Calculations on SnSi4CGe4 [R3m] (at 3 GPa) with DFT-LDA yield a (V − V_0)/V_0 of -3.336 %. Calculations on CoCu [P-3m1, no. 164] with EAM (force field) yield an elastic stiffness constant C44 of 46.13 GPa, a VRH Poisson's ratio of 0.323, an isotropic aggregate V_P of 5.000 km/s, a transverse elastic wave velocity in the polycrystal of 2.555 km/s and a Debye temperature from elastic constants of 377.4 K.